Computed values

According to r2SCAN+rVV10, the reaction Y-O-H* + SiMe3(NMe2) → Y-O-SiMe3* + HNMe2 (next cycle's ligand exchange; following O-H* + YCp3 → O-Y(C5H5)2* + CpH and then O-Y(C5H5)2* + H2O → O-Y(C5H5)(OH)* + CpH and then O-Y(C5H5)(OH)* + H2O → O-Y(OH)2* + CpH; the grafted Y is bonded to three O and one OH of the surface) on α-cristobalite SiO2(101) with 4.9 single silanols per nm² (1.63 nm² cell) (remark: a surface group had already gained or lost an atom, unlike in the equation; the reference surface relaxed to a lower form; the starting fragment isn't quite the equation's) has a shift in the cell's dipole toward the vacuum after the step and purge of any gaseous product, referenced to the pre-step surface of 0.08 e Å.
At the r2SCAN+rVV10 level, the etch step (*Ge)GeF3 → *GeF + GeF2(g) (GeF2 leaving) on H-terminated Ge(111) (one H per surface Ge atom) (supercell cross-section 1.25 nm²) shows a Δμz per cell (TS − initial surface, z pointing out of the surface) of -0.14 e Å, a Hirshfeld partial charge on the reacting fluorine in the transition state of -0.21 e and a shift in the out-of-plane dipole per cell relative to the pre-step surface (positive toward vacuum, after reaction and loss of any volatile product) of 0.38 e Å.
At the r2SCAN+rVV10 level, the etch step (*Si)3Si(CH3) + HBr(g) → (*Si)2SiBr(CH3) + *SiH (HBr breaking the Si-Si back bond) on slab of Si(111) in which every first-layer atom is bonded to one CH3 (supercell cross-section 1.15 nm²) shows a shift in the out-of-plane dipole per cell relative to the pre-step surface (positive toward vacuum, after reaction and loss of any volatile product) of -0.15 e Å.
According to r2SCAN+rVV10, the reaction Si2Cl6 → SiCl3* + SiCl3* (dissociative adsorption; SiCl3 = trichlorosilyl) on bare monoclinic HfO2(-111) (1.31 nm² cell) has a shift in the cell's dipole toward the vacuum after the step and purge of any gaseous product, referenced to the pre-step surface of 0.03 e Å.